Simulation summary

r²SCAN run on CuAg2TaSSe3 (Cm) finished: bulk modulus B = 26 GPa
PET-OMat-S (machine-learned potential) run on CoAl2Si2 (C2/m) finished: bulk modulus B = 119 GPa
GGA-PBEsol run on Na2ScO6I (R-3) finished: bulk modulus B = 125 GPa
r²SCAN run on Nb10CuRh (C2/m) finished: bulk modulus B = 184 GPa
GGA-PBEsol run on AuInSSe (Cm) finished: bulk modulus B = 49 GPa
HSE run on Ca2MgHg3O6 (C2/m) finished: bulk modulus B = 80 GPa
GGA-PBEsol run on Be3ZnSeTe3 (Pmm2) finished: bulk modulus B = 61 GPa
GGA-PBEsol run on Au3Ag2In (Pmmn) finished: bulk modulus B = 135 GPa
r²SCAN run on RhCo (I41/amd) (remark: doubtful) finished: bulk modulus B = 222 GPa
PET-MAD-S 1.6 (machine-learned potential) run on FrNa2AsS4 (I-42m) finished: bulk modulus B = 24 GPa
r²SCAN run on RuNi2Cu2Al5 (Amm2) finished: bulk modulus B = 169 GPa
r²SCAN run on Zr8NbMoGa6 (I-42m) finished: bulk modulus B = 128 GPa